DFT results

We ran DFT (PBEsol) on Ga8P7As (F-43m) and found that its volume is 20 Å3/atom. When Ba$_3$NP (P6$_3$/mmc, #194) is calculated with optPBE-vdW, the volume is 30 Å3/atom.